crystal  case  theory  mean Bader charge on 2 O atoms at 2.2 Å from the defect centre [e]  net atomic charge from Bader analysis for one O atom 2.5 Å from the center of the defect [e]  mean Bader charge on 3 O atoms at 2.6 Å from the defect centre [e]  mean Bader charge on 4 Si atoms at 2.9 Å from the defect centre [e]  net atomic charge from Bader analysis for one O atom 3.2 Å from the center of the defect [e]  mean Bader charge on 2 Si atoms at 3.3 Å from the defect centre [e]
low quartz (SiO₂)  interstitial silver atom (Agᵢ), charge +1  DFT (r2SCAN)  -1.58  -1.61  -1.61  3.23  -1.61  3.23